Computed values

CsB3S5 (P1) (+3% uniaxial strain parallel to [100]) was studied in MACE-MPA-0 (machine-learned potential), where its energy relative to the unstrained structure equals 3.175 meV per atom and its uniaxial stress (tension positive) equals 1.370 GPa.